Computed values

| Compound | Space group | Case | Method | Result |
|---|---|---|---|---|
| tetragonal Hf2AgCd | P4mm | neutral native cadmium interstitial, under -1.5% of biaxial strain in the (001) plane, 32-atom cell | DFT-PBE | mean density of states in a window of roughly ±0.4 eV centred on EF 0.495 states/eV per atom |
| monoclinic MgIn2As | Cm | - | LAK | mean density of states in a window of roughly ±0.4 eV centred on EF 0.216 states/eV per atom |
| tetragonal Sr2FeO3Cl | P4/nmm | nitrogen substitutional on oxygen (next to 2 Fe), 16.7% N | DFT-PBEsol | mean density of states in a window of roughly ±0.4 eV centred on EF 0.330 states/eV per atom; spin polarization around the Fermi energy -19.59 %; total magnetic moment per cell 8.341 μ_B; maximum site-projected spin moment 3.488 μ_B |
| TaWSSe3 | P3m1 | Te substituting for S, 1 in 4 | DFT (LDA) | mean density of states in a window of roughly ±0.4 eV centred on EF 0.358 states/eV per atom |